Calculated properties

## AlInAu2Th [Pnma, #62], (001) slab
RPBE results
remark: relaxed again to an a axis 6% shorter than its try's
E_ads(N) from RPBE: -1.59 eV

## SnRh3Sc4 [P4/mmm, #123], (001) slab
RPBE results
E_ads(N) from RPBE: -2.61 eV

## NiCo4MnMgYb2 [Imma, #74], (101) slab
RPBE results
E_ads(N) from RPBE: -0.91 eV

## Ga8Al7Ge2SiAs14 [Cm], (001) surface
RPBE results
E_ads(N) from RPBE: 0.38 eV